crystal & case & method & remark & result \\
\hline
amorphous Ga-Zn oxide (Ga:Zn = 1:2) & O atom (bonded to 3 Zn; 3.08 Å from the defect) at an O vacancy (charge +2; the missing O was bonded to 1 Ga and 3 Zn; nearest metals Zn at 2.5 Å, Zn at 2.7 Å, Zn at 2.8 Å, Zn at 2.9 Å and Ga at 3.0 Å) & r²SCAN & such values missed their lab check; a learned potential made the glass; includes a lasting rearrangement of the glass & C_Q(¹⁷O) 4.20 MHz; quadrupolar asymmetry parameter ηQ 0.82 \\
•N≡Si2Ga dangling bond with an added H, near the interface of Si3N4 on polar-face Al0.25Ga0.75N & 1.4 Å on the a-Si3N4 side of interface 1, Al0.25Ga0.75N(0001) metal face & TASK & one site in one model; one charge is only metastable; the glass itself may hold the carrier; a lower structure may be missing; involves a charge at which the stack's own anions bond to each other; the defect moves or rebonds away from this site; the carrier is trapped on other atoms nearby; the same calculation in HSE06 missed its lab check & thermodynamic charge transition level ε(+2/+1) referenced to the Al0.25Ga0.75N valence band maximum -0.08 eV \\
W_Si in Ti5Si3(0001) (Si/Ti-terminated, site depth 5.1 Å) & - & rev-vdW-DF2 & this method missed its lab check on pure metals; run without spin, though it may be magnetic & E_sub (W replacing Si, solid W and Si as references) 3.15 eV \\
amorphous mixed oxide of indium, gallium and zinc in the atomic proportions 5:1:6 & Zn atom (bonded to 4 O; 3.30 Å from the defect) at interstitial H (charge -1; as H on metal; nearest metals Zn at 1.6 Å, In at 2.6 Å, Zn at 2.7 Å, Ga at 3.1 Å and Zn at 3.1 Å) & LAK on r2SCAN geometries & such values missed their lab check; a learned potential made the glass; usually not the lowest form at this charge; includes a lasting rearrangement of the glass & ⁶⁷Zn C_Q 20.9 MHz \\
w-aluminum nitride & Ca-vacancy pair (Ca_Al–V_Al), net magnetization 1 μB (q = -1), 2 μB (q = -2), metastable geometry for q = -2 & HSE06 + one-dimensional multiphonon theory & a lower electronic state was found; the pair isn't bound at some charges; from an extrapolated curve; such values missed their lab check badly, and real capture can be far faster & direct MPE electron capture cross section at 300 K (initial charge -1) 2.8e-16 cm²; direct MPE electron capture cross section at 150 K (initial charge -1) 6.8e-17 cm²; direct MPE electron capture cross section at 450 K (initial charge -1) 5.1e-16 cm²; electron capture coefficient Cn at 300 K by direct multiphonon capture, initial charge state -1 6e-09 cm³/s; activation energy of the electron capture cross-section near 300 K, charge state -1 0.04 eV \\
monoclinic hafnium oxide & Sn-Cu pair (Sn_Hf–Cu_i), charge -1, atom: Cu with 3 O at 1.95 to 2.07 Å, 1 Sn at 2.42 Å and 3 Hf at 2.71 to 2.85 Å, part of the defect & HSE06 ΔSCF on r2SCAN geometries & such values missed their lab check, which had only other elements & Cu 2p core-level shift with respect to Cu_Hf in the -3 charge state 2.40 eV \\
SiO2 on (1-100)-oriented GaN & O vacancy (charge 0; 1.4 Å into the amorphous SiO2 from the interface; nearest its centre are Si at 1.4 Å, Si at 1.4 Å and O at 2.2 Å) in a stack & PBEsol on HSE06 geometries & atoms' shifts narrowly missed their lab check; one small model of the interface & initial-state Si 2p BE shift due to the defect for the atom with the lower of 2 distinct values 1.4 Å from its center -0.09 eV; initial-state Si 2p BE shift due to the defect for the atom with the higher of 2 distinct values 1.4 Å from its center -0.01 eV; defect-induced O 1s BE shift in the initial-state approximation (one atom, 2.2 Å from the defect center) 0.22 eV; defect-induced O 1s BE shift in the initial-state approximation (one atom, 2.5 Å from the defect center) 0.00 eV; defect-induced N 1s BE shift in the initial-state approximation (one atom, 2.6 Å from the defect center) -0.07 eV; defect-induced initial-state O 1s binding-energy shift for one atom 2.7 Å from the defect center (3rd highest value among 3 site types at that distance) -0.15 eV \\
O_i point defect near the interface of a-Al2O3 on a-In3GaZn2O8 & depth 7.3 Å in a-In3GaZn2O8 from interface 2, q = +2: 1 In, 1 O and 1 Zn neighbours, q = -2: 2 In and 2 Zn neighbours & HISS & one site in one model; not converged with the cell's size; the same calculation in HSE06 missed its lab check & disproportionation energy U_eff for 2 D^q → D^(q+1) + D^(q−1), q = +1 0.12 eV \\